Simulation summary

ωB97M-V/C-PCM//B3LYP-D4 with no outer waters and a literature proton hydration energy run on dissociation of [Ce(H2O)8]³⁺ into [Ce(OH)(H2O)7]²⁺ and H⁺ in water (remark: the same calculation in ωB97M-V/SMD missed its lab check) finished: pKa at 25 °C = -0.6
r²SCAN-D4/SMD//B3LYP-D4 with no outer waters and a literature proton hydration energy run on dissociation equilibrium [Ce(C2H3O2)(H2O)7]²⁺ ⇄ H⁺ + [Ce(C2H3O2)(OH)(H2O)5]⁺ + H2O in aqueous medium, ligand, in any protonation state: acetate (remark: the same calculation in ωB97M-V/SMD missed its lab check; the method's mean absolute error on like measurements is 4.0 log units; Ce's f orbital was held fixed, which can move it by several kJ/mol) finished: pKa at 25 °C = 8.6
PBE0-D3(BJ)/SMD//B3LYP-D4 with 12 explicit outer waters run on the aqueous equilibrium [VOF3(OH)(H2O)]⁻ ⇌ [VO2F3]²⁻ + H2O + H⁺ (remark: the same calculation in ωB97M-V/SMD missed its lab check; the method's mean absolute error on like measurements is 2.2 log units) finished: pKa at 25 °C = -0.8
PBE0-D3(BJ)/SMD//B3LYP-D4 with no outer waters and a literature proton hydration energy run on H⁺ release from aqueous [Co(OH)(H2O)5]⁺ to form dissolved [Co(OH)2(H2O)4] (remark: the same calculation in ωB97M-V/SMD missed its lab check; the method's mean absolute error on like measurements is 4.1 log units) finished: pKa at 25 °C = 14.1
PBE0-D3(BJ)/SMD//B3LYP-D4 with 12 explicit outer waters run on dissociation equilibrium [Ga(C4H5O6)(H2O)5]²⁺ ⇄ H⁺ + [Ga(C4H4O6)(H2O)4]⁺ + H2O in aqueous medium, ligand, in any protonation state: L-tartrate (remark: the same calculation in ωB97M-V/SMD missed its lab check; the method's mean absolute error on like measurements is 2.2 log units) finished: pKa at 25 °C = -1.2
ωB97M-V/C-PCM//B3LYP-D4 with no outer waters and a literature proton hydration energy run on H⁺ release from aqueous [VOCl(OH)(H2O)3]⁺ to form dissolved [VO2Cl(H2O)3] (remark: the same calculation in ωB97M-V/SMD missed its lab check) finished: pKa at 25 °C = -10.5
PBE0-D3(BJ)/SMD//B3LYP-D4 with no outer waters and a literature proton hydration energy run on H⁺ release from aqueous [Zr(OH)3(H2O)3]⁺ to form dissolved [Zr(OH)4(H2O)2] (remark: the same calculation in ωB97M-V/SMD missed its lab check; the method's mean absolute error on like measurements is 4.1 log units) finished: pKa at 25 °C = 5.9
PBE0-D3(BJ)/SMD//B3LYP-D4 with no outer waters and a literature proton hydration energy run on loss of H⁺ from [Ta(O2)2(OH)2(H2O)]⁻ to give [Ta(O2)2(OH)3]²⁻ in aqueous solution, ligand, in any protonation state: peroxide (remark: the same calculation in ωB97M-V/SMD missed its lab check; the method's mean absolute error on like measurements is 4.1 log units) finished: pKa at 25 °C = 10.7
LC-ωPBE-D3(BJ)/SMD//B3LYP-D4 with no outer waters and a literature proton hydration energy run on C4H5NO2(aq) ⇌ H⁺(aq) + C4H4NO2⁻(aq), ligand, in any protonation state: succinimidate (remark: the same calculation in ωB97M-V/SMD missed its lab check; the method's mean absolute error on like measurements is 3.8 log units) finished: pKa at 25 °C = 14.9
ωB97M-V/C-PCM//B3LYP-D4 with no outer waters and a literature proton hydration energy run on acid dissociation [SbF2(OH)(H2O)2] ⇌ [SbF2(OH)2]⁻ + H2O + H⁺ in aqueous solution (remark: the same calculation in ωB97M-V/SMD missed its lab check) finished: pKa at 25 °C = 2.2
r²SCAN-D4/SMD//B3LYP-D4 with 12 explicit outer waters run on the aqueous equilibrium [Mn(OH)2(H2O)4]⁺ ⇌ [Mn(OH)3(H2O)3] + H⁺ (remark: the same calculation in ωB97M-V/SMD missed its lab check; the method's mean absolute error on like measurements is 2.6 log units) finished: pKa at 25 °C = 4.0
ωB97M-V/SMD//B3LYP-D4 with 12 explicit outer waters plus a DLPNO-CCSD(T) correction found without them run on aqueous dissociation ([Zn(NH3)3(H2O)3]^2+ = [Zn(NH3)3(OH)]^+ + 2 H2O + H^+) (remark: the same calculation in ωB97M-V/SMD missed its lab check; the method's mean absolute error on like measurements is 1.9 log units) finished: pKa at 25 °C = 5.3
ωB97M-V/C-PCM//B3LYP-D4 with no outer waters and a literature proton hydration energy run on the aqueous equilibrium [Zr(C2H3O2)(OH)3(H2O)2] ⇌ [Zr(C2H3O2)(OH)4(H2O)]⁻ + H⁺, ligand, in any protonation state: acetate (remark: the same calculation in ωB97M-V/SMD missed its lab check) finished: pKa at 25 °C = 5.7
r²SCAN-D4/SMD//B3LYP-D4 with 12 explicit outer waters run on the aqueous equilibrium C3H8NO3⁺ ⇌ C3H7NO3 + H⁺, ligand, in any protonation state: L-serinate (remark: the method's mean absolute error on like measurements is 2.0 log units) finished: pKa at 25 °C = 1.3
ωB97M-V/C-PCM//B3LYP-D4 with no outer waters and a literature proton hydration energy run on the aqueous equilibrium [Fe(C3H4N2)(H2O)5]³⁺ ⇌ [Fe(C3H4N2)(OH)(H2O)4]²⁺ + H⁺, ligand, in any protonation state: imidazole (remark: the same calculation in ωB97M-V/SMD missed its lab check) finished: pKa at 25 °C = -13.4
ωB97M-V/SMD//B3LYP-D4 with 12 explicit outer waters plus a DLPNO-CCSD(T) correction found without them run on loss of H⁺ from [WO2(O2)(OH)]⁻ to give [WO3(O2)]²⁻ in aqueous solution, ligand, in any protonation state: peroxide (remark: the same calculation in ωB97M-V/SMD missed its lab check; the method's mean absolute error on like measurements is 1.9 log units) finished: pKa at 25 °C = 5.8
PBE0-D3(BJ)/SMD//B3LYP-D4 with 12 explicit outer waters run on H⁺ release from aqueous [Ru(OH)2(H2O)4]⁺ to form dissolved [Ru(OH)3(H2O)3] (remark: the same calculation in ωB97M-V/SMD missed its lab check; the method's mean absolute error on like measurements is 2.2 log units) finished: pKa at 25 °C = 7.6
ωB97M-V/SMD//B3LYP-D4 with 12 explicit outer waters run on formation of the [Al(C2H4O7P2)(H2O)4]⁻ anion by H⁺ release from aqueous [Al(C2H5O7P2)(H2O)4], ligand, in any protonation state: 1-hydroxyethane-1,1-diphosphonate (remark: this method missed its lab check; the method's mean absolute error on like measurements is 1.6 log units) finished: pKa at 25 °C = 4.7, standard Gibbs energy of reaction at 25 °C = 27.0 kJ/mol
ωB97M-V/SMD//B3LYP-D4 with no outer waters and a literature proton hydration energy run on NH2OH(aq) ⇌ H⁺(aq) + NH2O⁻(aq), ligand, in any protonation state: hydroxylamine (remark: this method missed its lab check; the method's mean absolute error on like measurements is 3.0 log units) finished: pKa at 25 °C = 24.4, standard Gibbs energy of reaction at 25 °C = 139.4 kJ/mol
ωB97M-V/SMD//B3LYP-D4 with no outer waters and a literature proton hydration energy run on the aqueous equilibrium [TaCl2(OH)4]⁻ ⇌ [TaOCl2(OH)3]²⁻ + H⁺ (remark: this method missed its lab check; the method's mean absolute error on like measurements is 4.1 log units) finished: pKa at 25 °C = 4.5, standard Gibbs energy of reaction at 25 °C = 25.6 kJ/mol
DLPNO-CCSD(T)/CBS//B3LYP-D4 plus ωB97M-V/SMD solvation with no outer waters and a literature proton hydration energy run on C8H6O4(aq) ⇌ H⁺(aq) + C8H5O4⁻(aq), ligand, in any protonation state: phthalate (remark: the same calculation in ωB97M-V/SMD missed its lab check; the method's mean absolute error on like measurements is 3.2 log units) finished: pKa at 25 °C = 6.1
r²SCAN-D4/SMD//B3LYP-D4 with 12 explicit outer waters run on aqueous protolytic equilibrium [Fe(C2H3O2)(H2O)5]²⁺ ⇄ [Fe(C2H3O2)(OH)(H2O)4]⁺ + H⁺, ligand, in any protonation state: acetate (remark: the same calculation in ωB97M-V/SMD missed its lab check; the method's mean absolute error on like measurements is 2.6 log units) finished: pKa at 25 °C = 0.1
PBE0-D3(BJ)/SMD//B3LYP-D4 with 12 explicit outer waters run on formation of the [W(OH)5(H2O)]⁻ anion by H⁺ release from aqueous [W(OH)4(H2O)2] (remark: the same calculation in ωB97M-V/SMD missed its lab check; the method's mean absolute error on like measurements is 2.2 log units) finished: pKa at 25 °C = 6.7
r²SCAN-D4/SMD//B3LYP-D4 with 12 explicit outer waters run on dissociation of [Bi(OH)2(H2O)4]⁺ into [Bi(OH)3(H2O)], 2 H2O and H⁺ in aqueous solution (remark: the same calculation in ωB97M-V/SMD missed its lab check; the method's mean absolute error on like measurements is 2.6 log units) finished: pKa at 25 °C = 4.9